First-principles data

- Cl substituting for Ni at the coincidence interface of Si-terminated NiSi2(111) with Ta-terminated WC-type TaN(0001), one solute atom per 0.88 nm², matched at 7:12 surface cells, rotated by 10.9°, TaN strained by -1% and -1%: r²SCAN (remark: not checked against measurements; an idealized interface, with no sites tried inside the TaN; the solute relaxes over 1 Å off that site) segregation energy at the most stable site, relative to a substitutional site in bulk NiSi₂ (negative = favorable segregation) -2.60 eV
- B substituting for Si at the coincidence NiSi₂–α-quartz interface (Si-terminated NiSi₂(111), O-terminated SiO₂(0001)), area per solute 0.88 nm², supercell with 7:4 surface cells, rotation angle 19.1°, in-plane strains in SiO₂ of 2.4% and 2.4%: RPBE (remark: not checked against measurements; an idealized interface, with no sites tried inside the SiO2; the partner has distorted) segregation energy at the most stable site, relative to a substitutional site in bulk NiSi₂ (negative = favorable segregation) -1.09 eV
- P substituting for Si at the coincidence interface of Si-terminated NiSi2(111) with Ti-terminated TiN(111), one solute atom per 0.88 nm², matched at 7:12 surface cells, rotated by 10.9°, TiN strained by -2.8% and -2.8%: RPBE (remark: not checked against measurements; an idealized interface, with no sites tried inside the TiN) segregation energy at the most stable site, relative to a substitutional site in bulk NiSi₂ (negative = favorable segregation) -0.74 eV
- Mo on a Ni site at the Σ5 (310)[001] symmetric tilt grain boundary of CaF2-type NiSi₂, area per solute atom of 0.92 nm²: RPBE (remark: not checked against measurements; the solute relaxes over 1 Å off that site) segregation energy at the most stable site, relative to a substitutional site in bulk NiSi₂ (negative = favorable segregation) -0.94 eV